{"compound": "Br1 Cu1 S4 Zn4", "space_group": "P2_13, #198", "method": "r2SCAN meta-GGA", "V/N [Å3/atom]": 20.2}
{"compound": "Ni1 P20 Si9 Zn10", "space_group": "I-4, #82", "method": "r2SCAN meta-GGA", "maximum local moment m_max [Bohr magnetons]": 0.91, "net magnetization [T]": 0.03, "magnitude of the spin polarization at the Fermi level [%]": 98, "energy gain of the FM state over the most stable alternative spin configuration [meV per magnetic atom]": 11}